Formula; Case; Theory; Remark; Activation energy (Ea) relative to the adsorbed reactant state [eV]
reaction Ru(cyclo[C(C(CH3)2)CHCHC(CH3)CHCH])(chd)* → Ru(chd)* + cyclo[C(C(CH3)2)CHCHC(CH3)CHCH]* on Ru(10-11); chd: 1,3-cyclohexadiene; optB88-vdW//rev-vdW-DF2; "the same calculation in rev-vdW-DF2 missed its lab check; close to its periodic image, so may depend on the cell's size"; 0.43